Simulation summary

- glassy Ta$_{0.56}$Si$_{0.44}$O$_{2.28}$: DFT-r2SCAN (remark: a learned potential made the glass) DC dielectric constant 9.14